Simulation summary

| crystal | system | theory | remark | pKa value at 25 °C |
|---|---|---|---|---|
| aqueous deprotonation reaction [Al(C$_3$H$_2$O$_4$)(H$_2$O)$_4$]⁺ → [Al(C$_3$H$_2$O$_4$)(OH)(H$_2$O)$_3$] + H⁺ | ligand, in any protonation state: malonate | ωB97M-V/SMD//B3LYP-D4 with 12 explicit outer waters plus a DLPNO-CCSD(T) correction found without them | the same calculation in ωB97M-V/SMD missed its lab check; the method's mean absolute error on like measurements is 1.9 log units | 7.7 |